Simulation summary

[r2SCAN+rVV10] bis(N,N'-diisopropylacetamidinato)magnesium adsorbed on α-cristobalite SiO2(101) with 4.9 single silanols per nm², molecular adsorption, coverage 0.61 nm⁻² (remark: at best metastable, as a reacted form is lower in r2SCAN+rVV10): q_ads (Bader, net) = 0.21 e, vacuum level shift ΔE_vac due to adsorption = -0.63 eV
[rev-vdW-DF2] Ru(EtCp)(dmpd) adsorbed on Ru(0001) precovered with 10.1 H per nm², 1.59 nm² cell, dmpd: 2,4-dimethylpentadienyl (remark: the search may have missed a lower arrangement of the layer): total net Bader charge summed over the adsorbate atoms = 0.20 e, ΔΦ_ads = -1.33 eV, top harmonic vibrational frequency of the adsorbed species = 3146 cm^-1
[rev-vdW-DF2] SiH₄ on Rh(111) with 4.0 preadsorbed Cl atoms per nm², 1.01 nm² surface supercell (remark: an adsorbed state may be short-lived; it may split as it lands): total net Bader charge summed over the adsorbate atoms = 0.10 e, ΔΦ_ads = -0.34 eV, top harmonic vibrational frequency of the adsorbed species = 2204 cm^-1
[r2SCAN+rVV10] Hf(NEt2)4 adsorbed on bare Mo(110), molecular adsorption, coverage 0.65 nm⁻²: q_ads (Bader, net) = -0.48 e, change in work function on adsorption (ΔΦ) = -1.68 eV